DFT results

We ran optB88-vdW//r²SCAN+rVV10 on the reaction BuSH → SBu* + H* (by S-H scission; BuSH = butanethiol) on amorphous TiO2 with 4.1 OH/nm² (simulation cell cross-section 1.46 nm²) (remark: not checked against measurements; one patch of a glass that a learned potential made; the product is barely a minimum) and found that its reaction energy (from the separated reactants to the adsorbed products) is -0.82 eV.
When the reaction C2H2* → CHC* + H* on Al/Ni-terminated NiAl(110) is calculated with rev-vdW-DF2 (remark: not checked against measurements), the reaction energy (each species adsorbed separately) is 0.48 eV.
When the reaction SiHN(C(CH3)(NCH3))(CH3)* → SiN(C(CH3)(NCH3))(CH3)* + H* on Co(0001) is calculated with optB88-vdW//rev-vdW-DF2 (remark: not checked against measurements), the reaction energy (each species adsorbed separately) is -0.14 eV.
When the reaction O-H* + MoCl5 → O-MoCl4* + HCl at a full inhibitor layer of phenol (bound by phenol + OH* → C6H5O* + H2O; 3.6 per nm²) on amorphous Al2O3 with 7.2 OH/nm² (simulation cell cross-section 1.11 nm²) is calculated with HSE06-D3(BJ)//r²SCAN+rVV10 (remark: not checked against measurements; its electronic state is in doubt; one patch of a glass that a learned potential made; the slab has a lower form), the reaction energy (from the separated reactants to the adsorbed products) is 1.55 eV and the reaction energy (from the separated reactants to the separated products) is -0.04 eV.
When the reaction Ti(N(CH3)2)2(NH)Cl2* → Ti(N(CH3)2)2(HCl)NCl* on N/Ti-terminated TiN(100) is calculated with RPBE//rev-vdW-DF2 (remark: this method puts whole depositions too far uphill), the reaction energy (each species adsorbed separately) is 1.60 eV.
When the reaction Ru(tmm)(CO)3 → Ru(tmm)(CO)2* + CO (Ru(tmm)(CO)3 = tricarbonyl(trimethylenemethane)ruthenium) at a full inhibitor layer of methanesulfonic acid (bound by MeSO3H + OH* → CH3SO3* + H2O; 3.4 per nm²) on amorphous SiO2 with 4.1 OH/nm² (simulation cell cross-section 1.45 nm²) is calculated with HSE06-D3(BJ)//r²SCAN+rVV10 (remark: not checked against measurements; one patch of a glass that a learned potential made; the slab has a lower form), the reaction energy (from the separated reactants to the adsorbed products) is 1.42 eV and the reaction energy (from the separated reactants to the separated products) is 1.70 eV.
When the reaction Cl* + aniline → NHPh* + HCl on Cl-capped silicon (100)-(2×1) surface, one Cl on each atom of the dimers (simulation cell cross-section 1.18 nm²) is calculated with HSE06-D3(BJ)//r²SCAN+rVV10 (remark: not checked against measurements), the reaction energy (from the separated reactants to the adsorbed products) is 0.08 eV, the reaction energy (from the separated reactants to the separated products) is 0.32 eV and the desorption energy of the gaseous product is 0.24 eV.
When the reaction O-H* + HfCp(NMe2)3 → O-Hf(NMe2)3* + CpH (HfCp(NMe2)3 = (cyclopentadienyl)tris(dimethylamido)hafnium) on amorphous HfO2 with 6.7 OH/nm² (simulation cell cross-section 1.19 nm²) is calculated with rev-vdW-DF2//r²SCAN+rVV10 (remark: not checked against measurements; one patch of a glass that a learned potential made; other bonds change too), the reaction energy (from the separated reactants to the adsorbed products) is -0.72 eV, the reaction energy (from the separated reactants to the separated products) is -0.32 eV and the desorption energy of the gaseous product is 0.40 eV.
We ran r²SCAN+rVV10 on the reaction N-H* + CoCp(CO)2 → N-Co(CO)2* + CpH (CoCp(CO)2 = dicarbonyl(cyclopentadienyl)cobalt) on amorphous Si3N4 with 4.3 NH2 and 4.3 NH per nm² (1.16 nm² cell) (remark: not checked against measurements; its edge-sharing tetrahedra may be unusually reactive; one patch of a glass that a learned potential made; the slab has a lower form) and found that its reaction energy (from the separated reactants to the adsorbed products) is 0.51 eV, its reaction energy (from the separated reactants to the separated products) is 0.98 eV and its desorption energy of the gaseous product is 0.47 eV.
We ran optB88-vdW//rev-vdW-DF2 on the elementary step Al(N(CH3)2)F* → F* + Al(N(CH3)2)* on the Al/Co termination of CoAl(110) (remark: this method puts whole depositions too far uphill) and found that its reaction energy (each species adsorbed separately) is 0.88 eV.
We ran optB88-vdW//rev-vdW-DF2 on the step in which adsorbed MoCl5 and adsorbed B react to give adsorbed MoCl4 and adsorbed BCl on Mo(321) (remark: this method puts whole depositions too far uphill) and found that its reaction energy (each species adsorbed separately) is -0.44 eV.
When the reaction In-O + H2O → In-OH + H-O of one molecule with one In-O bond in InGaZnO4 glass (at one 2.27 Å bond picked as typical, with the attacked In bonded to 6 O, and the leaving O to 2 Ga, 1 Zn and 1 In at angles of 95°, 96° and 96° to the bond) is calculated with rev-vdW-DF2 on r²SCAN+rVV10 geometries (remark: the same calculation in r2SCAN+rVV10 missed its lab check on reaction energies; a learned potential made the glass; other bonds change too; the search is unsure in glasses with a metal; the attacked bond doesn't fully break), the reaction energy (from the free gas and the empty glass, negative if favourable) is 0.76 eV.